compound & symmetry & method & theoretical VBM–CBM gap [eV] \\
\hline
CoGaAl2O6 & Cm & HSE06 & 4.06 \\